Q: What does PBEsol give for tetragonal CaRuO4 [I41/amd] (ε_biax = -1% in the (001) plane) (remark: doubtful)?
A: The conduction-band effective mass is 2.94 m_0.